Calculated properties

formula  space group  case  method  remark  result
Ag2CdSiSe3Te  Cm  at 1 GPa  MACE-MPA-0 (machine-learned potential)  -  average volume per atom 27.4 Å3/atom
C20H12N4S4  C2/c  -  r2SCAN+D3(BJ)  without LO-TO splitting  highest-frequency Γ mode without LO–TO splitting 3246 cm^-1
InAlS3  P6_3/mmc  +1% biaxial strain in the (10-10) plane  DFT (PBEsol)  -  average volume per atom 20.6 Å3/atom
HfZrTaS6  -  2D sheet, +2.4% biaxial strain in its plane  r2SCAN+rVV10  -  density of electronic states g(E) within roughly 0.2 eV on either side of the Fermi level 0.405 states/eV per atom
Au5PbGe  P4/mmm  -  DFT (PBEsol)  -  formation energy per atom 0.04 eV atom⁻¹
Si2CGe  Cmm2  +2% uniaxial strain along [001]  DFT (PBEsol)  -  average volume per atom 15.1 Å3/atom
Sr2CdO2I2  C2/m  -  DFT (PBEsol)  -  harmonic mean of the directional hole effective masses 1.107 m_e; isotropic shear modulus μ (Hill approximation) 16.11 GPa; E_VRH 42.10 GPa; Voigt-Reuss-Hill Poisson ratio ν_VRH 0.307; polycrystalline longitudinal sound velocity 3.273 km/s
Ag2Sn5  C2/m  -  AM05  -  density of electronic states g(E) within roughly 0.2 eV on either side of the Fermi level 0.443 states/eV per atom